The etch step *Al + *NH + HCl(g) + H2O(g) → *Al-Cl + *NH-H + H2O(g) (HCl splitting its H-Cl bond over Al and NH, with H2O as the proton's relay) on AlN(10-10), with one F on each top Al and one H on each top N (0.93 nm² cell) was studied in r2SCAN+rVV10 (remark: not checked against measurements), where its co-adsorption energy of both molecules before reaction (negative if bound) equals -1.14 eV, its reaction energy (from the separated reactants to the separated products) equals 1.57 eV and its reaction energy (from the separated reactants to the adsorbed products, before desorption) equals 0.90 eV.